crystal & symmetry & case & method & remark & result \\
\hline
4H-SiC & P63mc & B on Si's site next to Sc on Si's site, in its lowest form at each charge & HSE06 & not checked against measurements & variation in defect formation energy with Fermi level at the top of the valence band, charge state -1, isotropic volume change of -1.5% 50 meV; variation in defect formation energy with Fermi level at the top of the valence band, charge state -1, isotropic volume change of +1.5% -54 meV; strain-induced shift in formation energy under -2% in-plane biaxial strain on (001), q = -1, E$_{F}$ = E$_{VBM}$ 136 meV; strain-induced shift in formation energy under +2% in-plane biaxial strain on (001), q = -1, E$_{F}$ = E$_{VBM}$ -389 meV; formation enthalpy change of the defect in charge state -1 with uniaxial loading along [100] to -1% strain, preferred orientation, Fermi energy at the valence-band edge -26 meV; formation enthalpy change of the defect in charge state -1 with uniaxial loading along [100] to +1% strain, preferred orientation, Fermi energy at the valence-band edge -98 meV \\
α-Al2O3 & R-3c & C on Al's site next to La on Al's site, in its lowest form at each charge & HSE06 & the supercell may bias an open shell's anisotropy; not checked against measurements & variation in defect formation energy with Fermi level at the top of the valence band, charge state +2, isotropic volume change of -1.5% 466 meV; variation in defect formation energy with Fermi level at the top of the valence band, charge state +2, isotropic volume change of +1.5% -467 meV; strain-induced shift in formation energy under -2% in-plane biaxial strain on (001), q = +2, E$_{F}$ = E$_{VBM}$ 948 meV; strain-induced shift in formation energy under +2% in-plane biaxial strain on (001), q = +2, E$_{F}$ = E$_{VBM}$ -554 meV; formation enthalpy change of the defect in charge state +2 with uniaxial loading along [100] to -1% strain, preferred orientation, Fermi energy at the valence-band edge 100 meV; formation enthalpy change of the defect in charge state +2 with uniaxial loading along [100] to +1% strain, preferred orientation, Fermi energy at the valence-band edge -131 meV \\